Calculated properties

crystal  symmetry  method  permittivity at 633 nm (ε1)  permittivity at 633 nm (ε2)
Au3Ge2Sb2  C2/m  r²SCAN  -14  25
tetragonal V₃W₄Cr  P4/mmm, tetragonal  r²SCAN  1.8  26